DFT results

HSE06 on r2SCAN geometries predicts that an O atom (neighbours Zn at 2.03 Å (which has 5 O), In at 2.05 Å (6 O), In at 2.14 Å (4 O); 3.57 Å from the defect) at an O vacancy holding one H (charge -1; as H on metal; the missing O was bonded to 1 In, 1 Ga and 1 Zn; nearest metals Zn at 1.6 Å, In at 2.0 Å, Ga at 2.5 Å, Zn at 3.1 Å and Zn at 3.5 Å) in a-InGaZnO$_4$ (cooling rate 270 K/ps) (remark: such values missed their lab check; a learned potential made the glass; it may ionize in a larger cell; metals trap two of the electrons, and in HSE06 such forms are almost never as stable as charge +1; includes a lasting rearrangement of the glass) has a ¹⁷O C_Q of 5.52 MHz and an electric field gradient asymmetry parameter of 0.06.